First-principles data

CrP2 (P63/mmc)
functional: PET-OMat-S (machine-learned potential)
Hill shear modulus: 70.12 GPa
Hill-averaged Young's modulus: 177.7 GPa
C11: 153.9 GPa
C12: 82.69 GPa
C13: 88.95 GPa
C33: 414.0 GPa